DFT results

We ran DFT-r2SCAN on an O atom (bonded to 1 In and 3 Ga; to 3 Ga without the defect; 2.79 Å from the defect) at an O vacancy holding one H (charge -1; as H on metal; the missing O was bonded to 2 In and 2 Ga; nearest metals In at 1.9 Å, Ga at 1.9 Å, Ga at 2.1 Å, In at 2.6 Å and Ga at 3.5 Å) in a-InGaO (In:Ga = 2:1) (remark: not checked against measurements; a learned potential made the glass; metals trap two of the electrons, and in HSE06 such forms are almost never as stable as charge +1; without the cell's charged background, about 0.2 eV higher per unit of positive charge; with the core hole its sign may differ) and found that its initial-state O 1s binding-energy shift (relative to its element's mean in the defect-free film) is 0.54 eV and its initial-state O 1s binding-energy shift (relative to the same atom without the defect) is -0.03 eV. When an O atom (neighbours In at 2.08 Å (which has 5 O), In at 2.15 Å (6 O), In at 2.19 Å (6 O), In at 2.23 Å (6 O)) in a-InZnO (In:Zn = 2:1) (quenched sample no. 4, free of defects) is calculated with DFT-r2SCAN (remark: not checked against measurements; a learned potential made the glass), the initial-state O 1s binding-energy shift (relative to its element's mean in the defect-free film) is -0.04 eV. We ran DFT-r2SCAN on an O atom (neighbours Ga at 1.85 Å (which has 4 O), Zn at 1.87 Å (3 O), Zn at 1.96 Å (4 O); 2.86 Å from the defect) at an O vacancy holding one H (charge +1; as H on metal; the missing O was bonded to 2 Ga and 1 Zn; nearest metals Ga at 2.1 Å, Zn at 2.4 Å, Ga at 2.5 Å, Ga at 2.6 Å and Zn at 3.2 Å) in a-GaZnO (Ga:Zn = 2:1) (remark: not checked against measurements; a learned potential made the glass; without the cell's charged background, about 0.2 eV higher per unit of positive charge; with the core hole its sign may differ) and found that its initial-state O 1s binding-energy shift (relative to its element's mean in the defect-free film) is 0.10 eV and its initial-state O 1s binding-energy shift (relative to the same atom without the defect) is 0.61 eV. We ran DFT-r2SCAN on an O atom (bonded to 2 In and 1 Ga; 2.65 Å from the defect) at interstitial H (charge +1; as a hydroxyl; nearest metals Ga at 2.2 Å, In at 2.6 Å, In at 3.0 Å, Ga at 3.1 Å and In at 3.2 Å) in a-InGaO (In:Ga = 3:1) (remark: not checked against measurements; a learned potential made the glass; without the cell's charged background, about 0.2 eV higher per unit of positive charge; with the core hole its sign may differ) and found that its initial-state O 1s binding-energy shift (relative to its element's mean in the defect-free film) is 0.01 eV and its initial-state O 1s binding-energy shift (relative to the same atom without the defect) is 0.11 eV. We ran DFT-r2SCAN on an O atom (bonded to 1 In and 2 Ga; to 1 In and 1 Ga without the defect; 2.64 Å from the defect) at interstitial H (charge -1; as H on metal; nearest metals Ga at 1.5 Å, Ga at 2.5 Å, Ga at 3.0 Å, Ga at 3.1 Å and Ga at 3.3 Å) in a-InGaO (In:Ga = 1:2) (remark: not checked against measurements; a learned potential made the glass; usually not the lowest form at this charge; without the cell's charged background, about 0.2 eV higher per unit of positive charge; with the core hole its sign may differ) and found that its initial-state O 1s binding-energy shift (relative to its element's mean in the defect-free film) is -0.31 eV and its initial-state O 1s binding-energy shift (relative to the same atom without the defect) is 0.17 eV. We ran DFT-r2SCAN on an O atom (bonded to 1 In and 2 Ga; 3.76 Å from the defect) at an O vacancy (charge +2; the missing O was bonded to 1 In and 2 Ga; nearest metals In at 1.8 Å, Ga at 2.2 Å, Ga at 2.5 Å, In at 3.2 Å and Ga at 3.5 Å) in amorphous oxide with a metal composition of In:Ga:Zn = 1:4:1 (remark: not checked against measurements; a learned potential made the glass; includes a lasting rearrangement of the glass; without the cell's charged background, about 0.2 eV higher per unit of positive charge; with the core hole its sign may differ) and found that its initial-state O 1s binding-energy shift (relative to its element's mean in the defect-free film) is 0.10 eV and its initial-state O 1s binding-energy shift (relative to the same atom without the defect) is -0.37 eV. We ran DFT-r2SCAN on an O atom (bonded to 1 In and 2 Ga; 3.29 Å from the defect) at interstitial H (charge -1; as H on metal; nearest metals Ga at 1.7 Å, In at 2.2 Å, Ga at 2.8 Å, Zn at 2.9 Å and In at 3.0 Å) in amorphous oxide with a metal composition of In:Ga:Zn = 2:3:1 (remark: not checked against measurements; a learned potential made the glass; usually not the lowest form at this charge; includes a lasting rearrangement of the glass; without the cell's charged background, about 0.2 eV higher per unit of positive charge; with the core hole its sign may differ) and found that its initial-state O 1s binding-energy shift (relative to its element's mean in the defect-free film) is -0.43 eV and its initial-state O 1s binding-energy shift (relative to the same atom without the defect) is -0.08 eV. When an O atom (bonded to 4 Zn; 2.97 Å from the defect) at two interstitial H from a split H2 (charge 0; as one H on metal and a hydroxyl; the metals nearest to either H are Zn at 1.7 Å, Zn at 1.8 Å, Ga at 2.3 Å, Zn at 2.5 Å and In at 2.7 Å) in amorphous oxide with a metal composition of In:Ga:Zn = 1:3:6 is calculated with DFT-r2SCAN (remark: not checked against measurements; a learned potential made the glass; with the core hole its sign may differ), the initial-state O 1s binding-energy shift (relative to its element's mean in the defect-free film) is -0.26 eV and the initial-state O 1s binding-energy shift (relative to the same atom without the defect) is 0.11 eV. We ran DFT-r2SCAN on an O atom (bonded to 2 In and 2 Zn; 2.83 Å from the defect) at interstitial H (charge -1; as H on metal; nearest metals Zn at 1.7 Å, Zn at 1.8 Å, Zn at 2.9 Å, Zn at 2.9 Å and In at 3.1 Å) in amorphous oxide with a metal composition of In:Ga:Zn = 5:1:6 (remark: not checked against measurements; a learned potential made the glass; usually not the lowest form at this charge; without the cell's charged background, about 0.2 eV higher per unit of positive charge; with the core hole its sign may differ) and found that its initial-state O 1s binding-energy shift (relative to its element's mean in the defect-free film) is 0.01 eV and its initial-state O 1s binding-energy shift (relative to the same atom without the defect) is -0.04 eV. When an O atom (bonded to 2 Ga and 2 Zn; 3.15 Å from the defect) at an O vacancy holding one H (charge -1; as H on metal; the missing O was bonded to 1 In, 1 Ga and 1 Zn; nearest metals Ga at 1.6 Å, Zn at 1.7 Å, In at 2.5 Å, Zn at 3.2 Å and Ga at 3.2 Å) in amorphous oxide with a metal composition of In:Ga:Zn = 1:2:1 is calculated with DFT-r2SCAN (remark: not checked against measurements; a learned potential made the glass; metals trap two of the electrons, and in HSE06 such forms are almost never as stable as charge +1; without the cell's charged background, about 0.2 eV higher per unit of positive charge; with the core hole its sign may differ), the initial-state O 1s binding-energy shift (relative to its element's mean in the defect-free film) is 0.07 eV and the initial-state O 1s binding-energy shift (relative to the same atom without the defect) is -0.47 eV. When an O atom (neighbours Ga at 1.84 Å (which has 4 O), Zn at 1.91 Å (4 O), Zn at 1.97 Å (5 O), In at 2.63 Å (4 O); H at 2.05 Å; 2.05 Å from the defect) at an O vacancy with one H 3.1 Å away (charge -1; as H on metal; the missing O was bonded to 1 In, 2 Ga and 1 Zn; the metals nearest to the vacant site are Zn at 1.6 Å, In at 2.0 Å, Ga at 2.3 Å, In at 3.2 Å and Ga at 3.4 Å) in amorphous InGaZnO4 of low density (5.24 g/cm³) is calculated with DFT-r2SCAN (remark: not checked against measurements; a learned potential made the glass; it may ionize in a larger cell; metals trap two of the electrons, and in HSE06 such forms are almost never as stable as charge +1; without the cell's charged background, about 0.2 eV higher per unit of positive charge; with the core hole its sign may differ), the initial-state O 1s binding-energy shift (relative to its element's mean in the defect-free film) is -0.36 eV and the initial-state O 1s binding-energy shift (relative to the same atom without the defect) is -1.07 eV. When an O atom (bonded to 1 In, 1 Ga and 1 Zn; to 2 In, 1 Ga and 1 Zn without the defect; 3.11 Å from the defect) at an O vacancy holding one H (charge -1; as H on metal; the missing O was bonded to 2 In, 1 Ga and 1 Zn; nearest metals Zn at 2.0 Å, In at 2.2 Å, In at 2.3 Å, Ga at 2.5 Å and Ga at 3.3 Å) in amorphous oxide with a metal composition of In:Ga:Zn = 4:1:1 is calculated with DFT-r2SCAN (remark: not checked against measurements; a learned potential made the glass; it may ionize in a larger cell; metals trap two of the electrons, and in HSE06 such forms are almost never as stable as charge +1; without the cell's charged background, about 0.2 eV higher per unit of positive charge; with the core hole its sign may differ), the initial-state O 1s binding-energy shift (relative to its element's mean in the defect-free film) is 0.22 eV and the initial-state O 1s binding-energy shift (relative to the same atom without the defect) is -0.33 eV. We ran DFT-r2SCAN on an O atom (bonded to 3 Ga; 2.99 Å from the defect) at an O vacancy holding one H (charge +1; as H on metal; the missing O was bonded to 3 Ga and 1 Zn; nearest metals Ga at 1.7 Å, Ga at 2.1 Å, Ga at 2.3 Å, Zn at 2.8 Å and Ga at 3.5 Å) in a-GaZnO (Ga:Zn = 5:1) (remark: not checked against measurements; a learned potential made the glass; without the cell's charged background, about 0.2 eV higher per unit of positive charge; with the core hole its sign may differ) and found that its initial-state O 1s binding-energy shift (relative to its element's mean in the defect-free film) is -0.18 eV and its initial-state O 1s binding-energy shift (relative to the same atom without the defect) is 0.15 eV. When an O atom (bonded to 3 Ga; 3.33 Å from the defect) (the higher in shift of 2 such) at an O vacancy (charge +2; the missing O was bonded to 3 Ga; nearest metals Ga at 1.7 Å, Ga at 2.0 Å, Ga at 2.8 Å, Ga at 3.3 Å and Ga at 3.3 Å) in amorphous Ga2O3 is calculated with DFT-r2SCAN (remark: not checked against measurements; a learned potential made the glass; includes a lasting rearrangement of the glass; without the cell's charged background, about 0.2 eV higher per unit of positive charge; with the core hole its sign may differ), the initial-state O 1s binding-energy shift (relative to its element's mean in the defect-free film) is 0.53 eV and the initial-state O 1s binding-energy shift (relative to the same atom without the defect) is 0.35 eV. We ran DFT-r2SCAN on an O atom (bonded to 1 In and 3 Zn; 3.09 Å from the defect) at an O vacancy with one H 4.1 Å away (charge -1; as H on metal; the missing O was bonded to 1 In and 3 Zn; the metals nearest to the vacant site are In at 1.4 Å, Zn at 1.8 Å, Zn at 2.1 Å, Zn at 2.7 Å and Zn at 3.3 Å) in amorphous In-Zn oxide (In:Zn = 1:3) (remark: not checked against measurements; a learned potential made the glass; it may ionize in a larger cell; metals trap two of the electrons, and in HSE06 such forms are almost never as stable as charge +1; without the cell's charged background, about 0.2 eV higher per unit of positive charge; with the core hole its sign may differ) and found that its initial-state O 1s binding-energy shift (relative to its element's mean in the defect-free film) is -0.10 eV and its initial-state O 1s binding-energy shift (relative to the same atom without the defect) is 0.04 eV. We ran DFT-r2SCAN on an O atom (bonded to 4 Zn; 2.92 Å from the defect) at interstitial H (charge -1; as a hydroxyl; nearest metals Zn at 2.3 Å, Zn at 2.4 Å, Ga at 2.6 Å, Zn at 2.9 Å and Ga at 2.9 Å) in a-GaZnO (Ga:Zn = 1:1) (remark: not checked against measurements; a learned potential made the glass; metals trap two of the electrons; includes a lasting rearrangement of the glass; without the cell's charged background, about 0.2 eV higher per unit of positive charge; with the core hole its sign may differ) and found that its initial-state O 1s binding-energy shift (relative to its element's mean in the defect-free film) is 0.33 eV and its initial-state O 1s binding-energy shift (relative to the same atom without the defect) is 0.71 eV.